Calculated properties

As measured, Pt on SiO2 (amorphous) has a Schottky barrier for electrons of 4.5 eV (film, metal-SiO2-Si(100) tunnel diodes, oxide 2-4 nm, mean value, C-V curves).
Q: What does r2SCAN+rVV10 with HSE06 band edges give for the Pt(111)/trigonal SiO2(01-11) interface (remark: this method failed a lab check: a barrier's change between two metals on one substrate)?
A: The n-SBH is 4.39 eV and the p-SBH is 3.47 eV.

Task: estimate the r2SCAN+rVV10 with HSE06 band edges result for the Ti5Se4(100)/AlN(10-10) interface, fit 2 (remark: this method failed a lab check: a barrier's change between two metals on one substrate).
Answer: n-SBH 2.68 eV and p-SBH 2.97 eV

Q: What does r2SCAN+rVV10 with HSE06 band edges give for the YSi(111)/AlN(10-10) interface (remark: this method failed a lab check: a barrier's change between two metals on one substrate)?
A: The n-SBH is 2.54 eV and the p-SBH is 3.11 eV.

Q: What does r2SCAN+rVV10 with HSE06 band edges give for the ScRh3(100)/CaO(100) interface (remark: this method failed a lab check: a barrier's change between two metals on one substrate)?
A: The n-SBH is 2.72 eV and the p-SBH is 2.59 eV.

Q: What does r2SCAN+rVV10 with HSE06 band edges give for the LiPb(11-20)/NaCl(100) interface, fit 2 (remark: this method failed a lab check: a barrier's change between two metals on one substrate)?
A: The n-SBH is 1.83 eV and the p-SBH is 4.85 eV.

Task: estimate the r2SCAN+rVV10 with HSE06 band edges result for the Tm(0001)/Cs2GeF6(111) interface (remark: this method failed a lab check: a barrier's change between two metals on one substrate; 4f levels left out).
Answer: n-SBH 0.376 eV and p-SBH 8.42 eV

Q: What does r2SCAN+rVV10 with HSE06 band edges give for the ThN(111)/hexagonal GaN(0001)A interface (remark: this method failed a lab check: a barrier's change between two metals on one substrate)?
A: The n-SBH is 1.68 eV and the p-SBH is 1.52 eV.

Q: What does r2SCAN+rVV10 with HSE06 band edges give for Fm-3m LaS(100) on F-43m ZnS(110) (remark: this method failed a lab check: a barrier's change between two metals on one substrate)?
A: The n-SBH is 0.637 eV and the p-SBH is 2.77 eV.

Task: estimate the r2SCAN with HSE06 band edges result for the V/ZnS(001) interface (remark: this method failed a lab check: a barrier's change between two contacts on one III–V crystal; this method failed a lab check: a barrier's change between two nitrides or other such compounds on Si or Ge).
Answer: n-SBH 1.17 eV and p-SBH 2.19 eV

Task: estimate the r2SCAN+rVV10 with HSE06 band edges result for the Al(110)/AlGaN2(100) [wurtzite (11-20)] interface, fit 3 (remark: this method failed a lab check: a barrier's change between two metals on one substrate).
Answer: n-SBH 1.74 eV and p-SBH 2.65 eV

Q: What does r2SCAN+rVV10 with HSE06 band edges give for P6/mmm ScB2(10-11) on P21/c HfO2(11-1) (remark: this method failed a lab check: a barrier's change between two metals on one substrate)?
A: The n-SBH is 1.58 eV and the p-SBH is 4.09 eV.

Q: What does r2SCAN+rVV10 with HSE06 band edges give for the ZrGe2(021)/Ag2BaS2(0001) interface (remark: this method failed a lab check: a barrier's change between two metals on one substrate)?
A: The n-SBH is 0.948 eV and the p-SBH is 1.04 eV.

Q: What does r2SCAN+rVV10 with HSE06 band edges give for P42/n Nb3Si(100) on P-1 HfZrO4(001) [baddeleyite (001)] (remark: this method failed a lab check: a barrier's change between two metals on one substrate)?
A: The n-SBH is 1.04 eV and the p-SBH is 4.33 eV.

Task: estimate the r2SCAN+rVV10 with HSE06 band edges result for the AuSn(10-11)/SrS(100) interface (remark: this method failed a lab check: a barrier's change between two metals on one substrate).
Answer: n-SBH 1.51 eV and p-SBH 1.90 eV

Task: estimate the r2SCAN+rVV10 with HSE06 band edges result for the Ir(111)/ZrSiO4(100) interface.
Answer: n-SBH 2.54 eV

Experiment gives FeSi2 on Si a Schottky barrier for electrons of 0.98 eV ((111) face, laterally homogeneous, image-force corrected, I/V).
Q: What does r2SCAN with HSE06 band edges give for the α-FeSi2/Si(001) interface?
A: The n-SBH is 0.703 eV and the p-SBH is 0.416 eV.